Ag3CeCs2F12 (C2) by r²SCAN shifted to the HSE06 gap -> refractive index at 589 nm (perpendicular to the ab plane) 1.52, refractive index at 589 nm (along a) 1.98, refractive index at 589 nm (along b) 2.06
BiRb (P2_1/c) by r²SCAN shifted to the HSE06 gap with spin–orbit coupling -> refractive index at 589 nm (along b) 1.94, refractive index at 589 nm (at 19° from c) 2.74, refractive index at 589 nm (at 43° from a) 2.86